Computed values

Within MS2, orthorhombic Ti₂GeO₆ in C222, no. 21 (remark: doubtful: it includes the strain energy of another functional's geometry) is found to have an energy relative to the composition-weighted average of TiO₂ and GeO₂ in their P6222 forms of -20.57 meV per atom.